Computed values

LDA (VWN) run on CaSeSnSr2Te3 [Pm] (remark: doubtful: it includes the strain energy of another functional's geometry) finished: ΔE_mix vs. P2/m Sr2CaSnTe4 and P2/m Sr2CaSnSe4 = 13.57 meV/atom
HSE06 hybrid DFT run on CaSe3SnSr2Te [Pm] (remark: doubtful: it includes the strain energy of another functional's geometry) finished: ΔE_mix vs. P2/m Sr2CaSnTe4 and P2/m Sr2CaSnSe4 = 21.22 meV/atom